DFT results

| Crystal | Symmetry | Case | measured | Theory | Remark | Result |
|---|---|---|---|---|---|---|
| K₃ZnH₅ | I4/mcm | +0.75% biaxial strain in the (001) plane | - | HSE06@PBE | - | calculated smallest valence-to-conduction band gap at the same k-point 4.849 eV |
| Cs2MnNiI6 | P-3m1 | -3.6% uniaxial strain along [1-100], other dimensions held | - | DFT (PBE) | doubtful | average electron effective mass 1.45 m_e |
| La₂TaSbO₈ | Cm | +1% biaxial strain in the (010) plane | - | HSE06+D3(BJ) | - | calculated E_gap 4.78 eV |
| Ca2SbH | P-6m2 | at 6 GPa | - | DFT-LDA | - | cell volume per atom 27.4 Å^3/atom |
| zirconium monochloride (ZrCl) | - | two-dimensional structure | - | r2SCAN meta-GGA | without LO-TO splitting | top zone-centre optical mode 305 cm-1 |
| ordered Ge₀.₅Si₀.₅O₂ | Cmmm | +3% biaxial strain in the (001) plane | - | DFT (PBEsol) | - | E_strain 18.34 meV per atom; mean in-plane stress σ∥ (positive = tensile) 10.88 GPa |
| CuO | P42/mmc | +3% biaxial strain in the (100) plane | unstrained CuO (C2/c): density = 6.4 g/cm³ (293 to 298 K) | DFT (PBEsol) | - | length of lattice vector c 5.279 angstrom; mass per unit volume 5.935 g/cm^3; mean nearest-neighbour distance 1.953 angstrom; shortest O nearest-neighbour distance 1.942 angstrom; first-shell O bond distance (max.) 1.984 angstrom; strain perpendicular to the (100) plane -3.011 % |
| ordered W₀.₅Mo₀.₅O₃ | P2₁ | -2.25% uniaxial strain along [010] | - | DFT (PBEsol) | - | first-shell W bond distance (max.) 2.160 angstrom; average transverse strain -0.263 % |
| Sr₂WO₅ | Pnma | +3% biaxial strain in the (001) plane, other dimensions held | - | MACE-MPA-0 (machine-learned potential) | - | E_strain 14.20 meV per atom; mean in-plane stress σ∥ (positive = tensile) 4.846 GPa |
| zincblende aluminum phosphide | F4̄3m | - | band gap = 2.45 eV (zincblende, 298 K, indirect) | HSE06@PBE | - | calculated E_gap 2.30 eV |
| cadmium metastannate (CdSnO₃) | R32 | -3% biaxial strain in the (0001) plane | - | DFT (PBEsol) | - | average electron effective mass 0.17 m_e |
| ordered Ga₀.₅Al₁.₅O₃ | R3 | - | - | DFT (PBE) | - | a 4.871 angstrom; length of lattice vector c 13.24 angstrom; mass per unit volume 4.515 g/cm^3; mean nearest-neighbour distance 1.887 angstrom |
| La₂Ni₅Ga₅ | Amm2 | - | - | DFT (PBE) | - | cell volume per atom 16.9 Å^3/atom |
| Pb₆OSe₅ | C2/m | - | - | SevenNet-0 (machine-learned potential) | without LO-TO splitting | top zone-centre optical mode 282 cm-1 |
| In2PAs | P3m1 | - | - | DFT (PBE) | - | cell volume per atom 28.0 Å^3/atom |
| VMoN₂ | P6̄m2 | on the lattice of TiMoN2 | - | optB88-vdW | - | D(E) averaged from about 0.2 eV below to about 0.2 eV above EF 0.539 states/eV per atom; average Fermi velocity 3.746 10⁵ m/s |